Formula	Case	Functional	Remark	Initial-state O 1s core-level binding energy shift relative to the O average in the defect-free film [eV]	Initial-state contribution to the O 1s binding energy shift, referenced to the same atom with no defect present [eV]
amorphous form of InGaZnO$_{4}$	O atom (bonded to 1 In, 1 Ga and 1 Zn; 3.16 Å from the defect) at an O vacancy (charge +2; the missing O was bonded to 1 In, 1 Ga and 1 Zn; nearest metals Zn at 2.3 Å, In at 2.6 Å, Ga at 2.7 Å, Zn at 3.2 Å and In at 3.4 Å)	r2SCAN	not checked against measurements; a learned potential made the glass; without the cell's charged background, about 0.2 eV higher per unit of positive charge; with the core hole its sign may differ	0.04	0.15
amorphous In-Ga-Zn oxide (In:Ga:Zn = 2:1:1)	O atom (bonded to 1 In, 1 Ga and 1 Zn; 3.57 Å from the defect) at interstitial H (charge -1; as H on metal; nearest metals In at 1.7 Å, In at 2.1 Å, Zn at 2.5 Å, In at 3.2 Å and In at 3.4 Å)	r2SCAN	not checked against measurements; a learned potential made the glass; usually not the lowest form at this charge; includes a lasting rearrangement of the glass; without the cell's charged background, about 0.2 eV higher per unit of positive charge; with the core hole its sign may differ	0.13	0.09
amorphous In-Zn-O with In:Zn = 1:1	O atom (bonded to 2 In and 2 Zn; 3.15 Å from the defect) at interstitial H (charge -1; as H on metal; nearest metals In at 1.7 Å, In at 1.9 Å, In at 2.7 Å, In at 2.8 Å and In at 3.4 Å)	r2SCAN	not checked against measurements; a learned potential made the glass; usually not the lowest form at this charge; without the cell's charged background, about 0.2 eV higher per unit of positive charge; with the core hole its sign may differ	0.36	0.20
amorphous In-Ga-O with In:Ga = 3:1	O atom (bonded to 4 In; 3.27 Å from the defect) at an O vacancy holding two H (charge +2; as one H on metal and a hydroxyl; the missing O was bonded to 3 In; nearest metals In at 1.8 Å, In at 2.2 Å, In at 2.3 Å, In at 3.7 Å and In at 3.7 Å)	r2SCAN	not checked against measurements; a learned potential made the glass; without the cell's charged background, about 0.2 eV higher per unit of positive charge; with the core hole its sign may differ	0.43	0.29